the aqueous half-reaction [CeF4(H2O)4] + e⁻ ⇌ [CeF4(H2O)2]⁻ + 2 H2O; LC-ωPBE-D3(BJ)/SMD//B3LYP-D4 with no outer waters and a literature proton hydration energy (remark: the same calculation in ωB97M-V/SMD missed its lab check; the method's mean absolute error on like measurements is 0.44 V); standard reduction potential vs SHE: 1.08 V
the reaction CH3CHOH* → CH2CHOH* + H* on Ni(111); rev-vdW-DF2; C-H distance in the transition state (breaking bond): 1.46 Å; magnitude of the transition state's imaginary frequency (rigid slab): 879 cm-1; net Bader charge on the adsorbate in the transition state: -0.19 e; zero-point correction to the forward barrier: -0.19 eV